Calculated properties

| Crystal | Symmetry | Functional | Surface energy per unit area [J m-2] |
|---|---|---|---|
| BaPbLa2Ga2O8(1 1 1) slab | P21, #4 | r²SCAN | 1.0 |